{"compound": "Ga6As5Sb", "space_group": "P3m1, No. 156", "system": "In on the Ga site (In_Ga) (site 2 of 6), 1/18 substitution", "method": "DFT (PBEsol)", "calculated energy gap between occupied and unoccupied states [eV]": 0.000}
{"compound": "Ir4Ni", "space_group": "R-3m", "system": "(10-11) surface, 9.3 Å film", "method": "r2SCAN meta-GGA", "E_vac − EF [eV]": 5.21}
{"compound": "(001)-oriented TaHf2Ge6 surface", "space_group": "C222, No. 21", "system": "6.9 Å slab", "method": "r2SCAN meta-GGA", "specific surface energy [J/m2]": 1.69}
{"compound": "Ga2Te5", "space_group": "I4/m, No. 87", "system": "Mo on the Te site (Mo_Te) (4-fold site), 1/20 substitution", "method": "TM", "total spin moment per cell [μ_B]": 4, "largest on-site spin moment [μ_B]": 3.107}
{"compound": "Ti3MoGa2", "space_group": "P4/mmm", "method": "DFT (PBEsol)", "lowest zone-center optical phonon frequency (negative if imaginary) [1/cm]": 106.1}
{"compound": "Sn3As2Se6", "space_group": "P-3, No. 147", "system": "Pb on the Sn site (Pb_Sn) (6-fold site), 1/9 substitution", "method": "HSE06 hybrid DFT", "remark": "doubtful: it includes the strain energy of another functional's geometry", "energy of substitution [eV]": -0.49}
{"compound": "Zr3Y4O12", "space_group": "P-1, No. 2", "system": "Hf on the Zr site (Hf_Zr) (site 2 of 2), 1/6 substitution", "method": "HISS", "calculated widest DOS gap near the Fermi level EF [eV]": 6.763, "calculated energy gap between occupied and unoccupied states [eV]": 6.763}
{"compound": "(010)-oriented Al3CuCoRh surface", "space_group": "Amm2, No. 38", "system": "6.2 Å slab", "method": "PET-OMat-S (machine-learned potential)", "specific surface energy [J/m2]": 1.40}